Calculated properties

Ag2AuSn2 (P3m1, trigonal), at a pressure of 3 GPa by WC (remark: doubtful: the cells may differ in a second way, such as a distortion that only some of them made, so their differences needn't come from the stated change) -> lowest q = 0 optical phonon frequency ν_opt (minus sign if imaginary) 50.72 cm⁻¹
SnGeP2 (I-42d, tetragonal) by HSE -> lowest q = 0 optical phonon frequency ν_opt (minus sign if imaginary) 55.98 cm⁻¹
hcp Al (P63/mmc), +1.6% uniaxial strain along [0001] by HSE -> lowest q = 0 optical phonon frequency ν_opt (minus sign if imaginary) 133.6 cm⁻¹
Co2Ge2Si (P-3m1, trigonal) by GGA-PBEsol -> lowest q = 0 optical phonon frequency ν_opt (minus sign if imaginary) 148.3 cm⁻¹, ρph(300 K) in the ab plane 44.32 μΩ cm, ρc (phonon-limited, 300 K) 46.72 μΩ cm, electron-phonon coupling constant λ 0.379, electronic mean free path ℓ at room temperature 4.963 nm
LaSc2AlN4 (Pmmm, orthorhombic) by r²SCAN -> lowest q = 0 optical phonon frequency ν_opt (minus sign if imaginary) -296.1 cm⁻¹
YCu2GeSi (I4mm, tetragonal) by r²SCAN -> lowest q = 0 optical phonon frequency ν_opt (minus sign if imaginary) 91.03 cm⁻¹
Y4Au3Li (P4/mmm, tetragonal), under biaxial strain of +2.4% in the (001) plane by GGA-PBEsol -> lowest q = 0 optical phonon frequency ν_opt (minus sign if imaginary) 33.28 cm⁻¹
As4Se3 (tetraarsenic triselenide) (R-3m, rhombohedral) by rVV10 -> lowest q = 0 optical phonon frequency ν_opt (minus sign if imaginary) 26.22 cm⁻¹
BaMgCu2 (R-3m) by PET-OMat-S (machine-learned potential) -> lowest q = 0 optical phonon frequency ν_opt (minus sign if imaginary) 62.92 cm⁻¹
LuScZnIn (I4/mmm) by r²SCAN -> lowest q = 0 optical phonon frequency ν_opt (minus sign if imaginary) 73.27 cm⁻¹
Al3P2N (I-4m2) by LDA -> lowest q = 0 optical phonon frequency ν_opt (minus sign if imaginary) 127.2 cm⁻¹
SrBi2O6 (P-31m, trigonal), under biaxial strain of +4.5% in the (10-10) plane by HSE -> lowest q = 0 optical phonon frequency ν_opt (minus sign if imaginary) 69.95 cm⁻¹